Computed values

[rev-vdW-DF2] HCOO adsorbed on Ir(111) precovered with 1.9 hfac per nm², 1.61 nm² cell, hfac: hexafluoroacetylacetonate (remark: this method missed its lab check on clean surfaces; the clean surface's cell may differ in width): change in adsorption energy from the clean surface (positive if weaker) = -0.02 eV
[rev-vdW-DF2] RhCl(PF3)2 adsorbed on Rh(211) precovered with 4.5 Si per nm², 1.78 nm² cell (remark: this method missed its lab check on clean surfaces; a bond is so stretched that an adsorbate may be little more than its pieces; it may split as it lands; an adsorbed state may be short-lived): change in adsorption energy from the clean surface (positive if weaker) = 0.05 eV
[optB88-vdW//rev-vdW-DF2] Ru(acac)3 on Ru(0001) precovered with 15.7 × 10¹⁴ Zn atoms/cm², 1.59 nm² cell, acac: acetylacetonate (remark: the same calculation in rev-vdW-DF2 missed its lab check on clean surfaces; it binds differently on the clean surface): change in adsorption energy from the clean surface (positive if weaker) = 2.31 eV
[optB88-vdW//rev-vdW-DF2] chd adsorbed on Mo(110) precovered with 1.7 PhEt per nm², 1.75 nm² cell, PhEt: ethylbenzene, chd: 1,3-cyclohexadiene (remark: the same calculation in rev-vdW-DF2 missed its lab check on clean surfaces; the search may have missed a lower arrangement of the layer; the clean surface's cell may differ in width): change in adsorption energy from the clean surface (positive if weaker) = 0.33 eV